DFT results

Task: estimate the HSE06 hybrid DFT result for Cu(N₂)(AsF₆) in P2₁/c, no. 14.
Answer: computed Eg (direct) 4.46 eV and computed electronic band gap Eg with SOC included 4.40 eV

Task: estimate the r2SCAN+rVV10 result for Mg8SbP3N12 in Cm.
Answer: mass density 3.50 g/cc, E_hull (compound itself excluded from the hull) 38 meV/atom and cohesive energy Ec 4.56 eV atom⁻¹

Task: estimate the r2SCAN meta-GGA result for CsPr₃Ru₆Ir₂Si₆As₂ in P-4m2, no. 115.
Answer: mass density 8.02 g/cc, E_hull (compound itself excluded from the hull) 46 meV/atom and total density of states (TDOS) at EF 0.31 per eV per atom

Q: What does r2SCAN meta-GGA give for the Sc₈Co₁₂ZnSi₃ (0001) surface in P-3m1, no. 164?
A: The E_surf is 1.86 J/m^2.

Task: estimate the r2SCAN meta-GGA result for a neutral O vacancy defect in Mn₃In₂Te₃O₁₈ in R32, no. 155 (at the O-rich extreme).
Answer: formation energy E_f 2.30 eV

Task: estimate the HSE06+D3 result for ZnPt17S36 in P2/m.
Answer: mass density 8.25 g/cc and E_hull (compound itself excluded from the hull) 35 meV/atom

Task: estimate the HSE06 hybrid DFT result for TeSe₃O in P1, no. 1.
Answer: computed energy gap 1.87 eV

Task: estimate the r2SCAN meta-GGA result for TlGa₃F₁₂ in R-3m, no. 166.
Answer: formation enthalpy -2.65 eV atom⁻¹

Task: estimate the r2SCAN+rVV10 result for Hf₃SiS₈ in C2/m, no. 12.
Answer: volume per atom 22.7 Å³ per atom

Q: What does r2SCAN meta-GGA give for the (001) surface of KNaP2 in P212121?
A: The E_surf is 0.28 J/m^2.

Q: What does an estimate of Ce³⁺'s light (r2SCAN+U ΔSCF and a learned potential's force constants, scaled to measurement) give for SrAl₂Ge₂O₈ in P-3, no. 147?
A: The predicted energy of the 5d–4f luminescence of Ce³⁺ is 3.99 eV.

Task: estimate the r2SCAN meta-GGA result for BaCuSeF in P4/nmm, no. 129.
Answer: mass density 6.08 g/cc, E_hull (compound itself excluded from the hull) -26 meV/atom and cohesive energy Ec 4.58 eV atom⁻¹

Task: estimate the r2SCAN, of the electrons alone, at long wavelengths result for stolzite (PbWO₄).
Answer: double refraction 0.062 and refractive index n 2.137
Experiment gives it a size of the birefringence of 0.08 (stolzite, at 589 nm) and a refractive index of 2.3 (single crystal).

Task: estimate the r2SCAN meta-GGA result for CsBaBi2Nb3O12 in R32.
Answer: bulk elastic modulus 40 GPa

Task: estimate the r2SCAN meta-GGA result for Sc₅Hf₂Cd₂B₁₂ in P-3m1, no. 164.
Answer: bulk elastic modulus 155 GPa

Q: What does r2SCAN meta-GGA give for CuSi4P3 in Cm?
A: The volume per atom is 18.3 Å³ per atom.

Q: What does r2SCAN+U give for TiWO₅ in C2, no. 5?
A: The G is 77 GPa and the elastic modulus (E) is 197 GPa.

Q: What does r2SCAN meta-GGA give for the Ga₃Al₈IrO₁₈ (1 0 0) surface in P2₁/m, no. 11?
A: The IP is 5.44 eV.

Q: What does r2SCAN+rVV10 give for Cs2PbC14Bi6 in P-3?
A: The mass density is 6.37 g/cc, the E_hull (compound itself excluded from the hull) is 101 meV/atom, the cohesive energy Ec is 5.56 eV atom⁻¹ and the total density of states (TDOS) at EF is 0.11 per eV per atom.

Q: What does r2SCAN meta-GGA give for Ba2Pt3O8 in C2/m?
A: The volume per atom is 15.3 Å³ per atom.

Task: estimate the r2SCAN meta-GGA result for the TiBeSi (1 0 1) surface in Pnma, no. 62.
Answer: E_surf 2.13 J/m^2

Task: estimate the r2SCAN+rVV10 result for Na₆BiS₂ in P-3m1, no. 164.
Answer: volume per atom 26.0 Å³ per atom

Q: What does r2SCAN meta-GGA give for the CsCl-type HfCo (2 1 0) surface?
A: The E_vac − EF is 3.91 eV.

Q: What does r2SCAN+rVV10 give for VS2 in P-62c?
A: The formation enthalpy is -1.04 eV atom⁻¹.